crystal	symmetry	functional	lowest zone-center optical phonon frequency (negative if imaginary) [cm^-1]
SrCa2Ga	#99	HSE06	81.46